Computed values

We ran r²SCAN on the (110) surface of In2AsSb (I-42d) (8.9 Å film) and found that its CBM depth below vacuum is 3.9 eV.

When Pt substituting for Ir in Ir4InSe8 (I-4m2) (1 in 8) is calculated with r²SCAN, the density of electronic states g(E) within roughly 0.4 eV on either side of the Fermi level is 0.430 states/eV per atom.

When Sb substituting for Te (site 1 of 2) in Zn4STe3 (Amm2) (1 in 12) is calculated with PET-MAD-S 1.6 (machine-learned potential), the substitution energy E_sub is 1.4 eV.

We ran PBEsol on LaU3As4 (Pm-3m) and found that its density of electronic states g(E) within roughly 0.4 eV on either side of the Fermi level is 2.435 states/eV per atom, its near-E_F spin polarization is 75.45 %, its modulus of rigidity (Hill average) is 38.26 GPa, its isotropic Young's modulus in the Voigt–Reuss–Hill (VRH) scheme is 100.7 GPa, its highest phonon frequency at q = 0 for the cell used in the calculation is 231.3 1/cm and its largest local spin magnetic moment μ_spin is 2.037 μB.

When Gd incorporated on the Hf sublattice in tetragonal HfO2 (site fraction 1/8) is calculated with r²SCAN, the substitution energy E_sub is 2.9 eV.

When N incorporated on the O sublattice (site 3 of 3) in V2O5 (P21/c) (5% N doping) is calculated with rVV10, the total spin magnetic moment of the cell is 1 μB and the largest local spin magnetic moment μ_spin is 0.534 μB.

We ran r²SCAN+rVV10 on Sc3ZnAl2(110) surface (P4/mmm) (film thickness 4.6 Å) and found that its density of electronic states g(E) within roughly 0.2 eV on either side of the Fermi level is 0.887 states/eV per atom.

When MoCu5 (P4/mmm) is calculated with r²SCAN+D3(BJ), the density of electronic states g(E) within roughly 0.2 eV on either side of the Fermi level is 0.423 states/eV per atom.

We ran r²SCAN on BaCa6 (R-3) (remark: doubtful: it includes the strain energy of another functional's geometry) and found that its enthalpy of formation is 0.0 eV/atom.

When Mn2B (I4/mcm) is calculated with PBEsol, the lattice constant a is 5.025 Å, the unit cell dimension c is 4.069 Å, the theoretical density is 7.802 g/cc, the mean NN distance is 2.110 Å and the closest atom–atom distance is 2.035 Å. Experiment gives it a = 5.149, c = 4.209 Å (tetragonal) and a density of 7.19 g/cm³ (CuAl2 type, X-ray density, X-ray diffraction).

When As incorporated on the Te sublattice (next to 6 Pb) in PbSnSeTe (R-3m) (site fraction 1/8) is calculated with PET-OMat-S (machine-learned potential), the substitution energy E_sub is 0.9 eV.

We ran B3PW91 on BaAs3 (C2/m) and found that its volume per atom is 28 Å³/atom.

We ran r²SCAN on Cu substituting for Ni (next to 6 Ir, 2 Ni and 4 Zr) in Zr2Ir3Ni3 (Pmmm) (1 in 12) and found that its lattice constant a is 3.879 Å, its cell length b is 3.898 Å, its unit cell dimension c is 7.586 Å, its average nearest-neighbor distance at the 12-coordinate dopant site is 2.741 Å and its relative variation of the volume per atom is 0.285 %.

When Ba2CN2Br2 (C2/m) is calculated with r²SCAN, the lattice constant a is 10.37 Å, the cell length b is 4.684 Å and the unit cell dimension c is 7.781 Å.

When PH4I (P4/nmm) is calculated with HSE06+D3, the lattice constant a is 6.330 Å, the unit cell dimension c is 4.622 Å, the theoretical density is 2.904 g/cc, the mean NN distance is 1.643 Å and the mean interlayer spacing ⟨d⟩ is 4.622 Å. As measured, it has a = 6.34, c = 4.62 Å (tetragonal) and a density of 2.86 g/cm³ (298 K).

We ran HSE06 on ThCr2Si2-type SrCo2Si2 and found that its theoretical electronic band gap is 0.0 eV.

When Na4TiO4 (P-1) is calculated with LDA, the theoretical largest energy gap near the Fermi level is 3.476 eV and the theoretical energy gap between occupied and unoccupied states is 3.476 eV.

We ran PBEsol on Fe4Pt4Ni5 (P-1) (remark: doubtful: it relaxed to a cell whose proportions differ from the given one's by over 8%) and found that its density of electronic states g(E) within roughly 0.4 eV on either side of the Fermi level is 0.911 states/eV per atom, its near-E_F spin polarization is -47.02 % and its largest local spin magnetic moment μ_spin is 2.928 μB.

We ran PBEsol on a neutral Sb interstitial in In2Ga6As3Sb5 (Fmm2) (32-atom supercell, referenced to the pure elements) and found that its E_f is 2.8 eV.

When Hf incorporated on the Ti sublattice (10-fold site) in Ti3Bi (C2/c) (site fraction 1/24) is calculated with N12, the density of electronic states g(E) within roughly 0.4 eV on either side of the Fermi level is 1.160 states/eV per atom.

When MgPb4Se5 (C2/m) is calculated with MACE-MPA-0 (machine-learned potential), the enthalpy of formation is -0.7 eV/atom.

When a neutral vacancy on the Se sublattice (site 2 of 6) in NbWSe3Te (P3m1) (supercell of 48 atoms) is calculated with mTASK (remark: doubtful: the cells may differ in a second way, such as a distortion that only some of them made, so their differences needn't come from the stated change), the density of electronic states g(E) within roughly 0.4 eV on either side of the Fermi level is 0.433 states/eV per atom.

When K6O2Se(11-20) surface (P-31m) (film thickness 10.3 Å) is calculated with r²SCAN+D3(BJ)-ATM, the CBM depth below vacuum is 0.9 eV.

When YAgAl(10-10) surface (P-62m) (film thickness 6.2 Å) is calculated with PET-MAD-S 1.6 (machine-learned potential), the surface formation energy is 1.4 J/m2.